{"compound": "MgRuAl11", "space_group": "#12", "method": "DFT (r2SCAN)", "volume-normalized absorption cross section of a small nanosphere in water (400–700 nm) [μm²/μm³]": 7.7, "volume-normalized absorption cross section of a small nanosphere in water (700–1350 nm) [μm²/μm³]": 2.4}